zinc-blende SiC, Cu_Si, 3C polytype, charge -1, spin 1, about C3v symmetry, nucleus: C with 3 Si at 1.84 to 1.86 Å and 1 Cu at 2.02 Å, 2.02 Å from the atom with the most spin, mean of 3 alike / PBEsol on HSE06 geometries / carbon-13 contact hyperfine coupling 20.1 MHz / ¹³C anisotropic hyperfine parameter b (A∥ = a + 2b) 12.4 MHz / net spin within the atom's Voronoi cell 0.285 electrons
cubic diamond (C), Mg_C–O_C center, charge 0, spin 1, about Cs symmetry, nucleus: C with 3 C at 1.49 to 1.50 Å and 1 Mg at 2.01 Å, 4.31 Å from the atom with the most spin / hybrid DFT (HSE06) (remark: the ground state is unsure) / carbon-13 contact hyperfine coupling 55.8 MHz / ¹³C anisotropic hyperfine parameter b (A∥ = a + 2b) 25.6 MHz / net spin within the atom's Voronoi cell 0.438 electrons / atomic s spin population ρs (PAW sphere) 0.024 electrons / spin-up minus spin-down p occupation in the atom's PAW sphere 0.277 electrons